As vacancy with 2 added H near the interface of Al2O3 on Ga-terminated GaAs(001), 1.7 Å into the GaAs from interface 1, the upper cation-terminated (001) face of GaAs against Al2O3 by HISS (remark: one site in one model; includes a wider rearrangement of the stack; the same calculation in HSE06 missed its lab check) => +1/0 trap level above the GaAs valence band edge 0.52 eV, 0/-1 trap level above the GaAs valence band edge 0.60 eV
interstitial H near the interface of HfO2 on Ga-terminated GaAs(001), 0.1 Å into the GaAs from interface 2, the lower cation-terminated (001) face of GaAs against HfO2, bonded to 1 O at charge +1, bonded to 1 Ga + 1 Hf at charge -1 by TASK (remark: one site in one model; a metastable level in HSE06; the H stays a proton, with its electrons on the stack's own atoms; the same calculation in HSE06 missed its lab check) => +1/0 trap level above the GaAs valence band edge 1.13 eV, 0/-1 trap level above the GaAs valence band edge 0.66 eV